Calculated properties

## Si, complex of the F interstitial and a substitutional B atom, charge 0, C1 but nearly Cs symmetry, local vibrational mode: the 2nd highest of 4, shared by the defect's B and F
PBEsol at r²SCAN's lattice results
harmonic wavenumber (64-site cell, one k-point): 628 cm-1